First-principles data

| Crystal | Case | Method | Remark | Change in the ferromagnetic slab's spin moment on coating [μB per molecule] |
|---|---|---|---|---|
| bare (111)-oriented nickel surface | ordered monolayer of the phosphonic acid C10H6F17O3P (R-PO(OH)2 → RPO3H* + ½ H2, R = 1H,1H,2H,2H-perfluorodecyl), 2.4 molecules/nm², 1 per cell | rev-vdW-DF2 | not checked against measurements; uncertain by about 0.2 μB | 0.2 |